Simulation summary

Within r²SCAN, interstitial O neighboring Sn substituting for In in indium gallium zinc oxide [P2/m] (with its cations ordered, on the In site with 6 O neighbours at a mean 2.19 Å, net spin 1 μB at charge 0 and 0 μB at charge -1) (remark: one charge is never the lowest (negative U); a lower electronic state was found; it has rearranged away from the named sites; the pair isn't bound at some charges; the carrier changes its orbital on the way; one vibration describes it poorly; such barriers missed their lab check, and real ones can be far lower) is found to have a classical capture barrier from the configuration-coordinate curves (electron capture at charge 0) of 0.38 eV.
N substituting for O in hexagonal lanthanum sesquioxide [P-3m1] (net spin 0 μB at charge +7 and 1 μB at charge +6, in a metastable form at charge +6) was studied in HSE06 (remark: it has rearranged away from the named sites; one charge is never the lowest (negative U); an unsure charge correction; the carrier changes its orbital on the way; the host also self-traps holes; such barriers missed their lab check, and real ones can be far lower), where its classical capture barrier from the configuration-coordinate curves (hole capture at charge +6) equals 2.23 eV and its Marcus capture barrier (hole capture at charge +6) equals 1.39 eV.
Sn on In's site next to a vacancy of In in bixbyite In2O3 [Ia-3] (on the In site with 6 O neighbours at a mean 2.18 Å and the In site with 6 O neighbours at a mean 2.19 Å, net spin 1 μB at charge -1 and 0 μB at charge -2, in a metastable form at charge -2) was studied in r²SCAN (remark: one charge is never the lowest (negative U); the host also self-traps holes; from an extrapolated curve; such barriers missed their lab check, and real ones can be far lower), where its classical capture barrier from the configuration-coordinate curves (hole capture at charge -2) equals 0.22 eV.
Vanadium (V, which isn't a vacancy) on Al's site in rhombohedral LaAlO3 [R-3c] (net spin 0 μB at charge +2 and 1 μB at charge +1) was studied in r²SCAN (remark: from an extrapolated curve; such barriers missed their lab check, and real ones can be far lower), where its classical capture barrier from the configuration-coordinate curves (electron capture at charge +2) equals 1.47 eV.
A Zn-site vacancy neighboring N substituting for O in zinc monoxide (net spin 2 μB at charge -1 and 1 μB at charge -2) was studied in DD-r2SCAN (remark: one charge is never the lowest (negative U); from an extrapolated curve; such barriers missed their lab check, and real ones can be far lower), where its classical capture barrier from the configuration-coordinate curves (hole capture at charge -2) equals 0.74 eV.
C on Al's site in α-Al2O3 [R-3c] (net spin 0 μB at charge +1 and 1 μB at charge 0) was studied in HSE06 (remark: such barriers missed their lab check, and real ones can be far lower), where its classical capture barrier from the configuration-coordinate curves (electron capture at charge +1) equals 0.63 eV, its Marcus capture barrier (electron capture at charge +1) equals 0.24 eV, its classical capture barrier from the configuration-coordinate curves (hole capture at charge 0) equals 1.12 eV and its Marcus capture barrier (hole capture at charge 0) equals 0.96 eV.
Ti substituting for Zr in monoclinic zirconium(IV) oxide (net spin 1 μB at charge +1 and 0 μB at charge 0) was studied in HSE06 (remark: the same atoms are lower as another defect; the host also self-traps holes; from an extrapolated curve; such barriers missed their lab check, and real ones can be far lower), where its classical capture barrier from the configuration-coordinate curves (hole capture at charge 0) equals 0.12 eV and its Marcus capture barrier (hole capture at charge 0) equals 0.13 eV.
W substituting for Ti in rutile titanium(IV) oxide (net spin 0 μB at charge +2 and 1 μB at charge +1) was studied in HSE06 (remark: depends on the cell's size; from an extrapolated curve; such barriers missed their lab check, and real ones can be far lower), where its classical capture barrier from the configuration-coordinate curves (electron capture at charge +2) equals 0.10 eV and its Marcus capture barrier (electron capture at charge +2) equals 0.10 eV.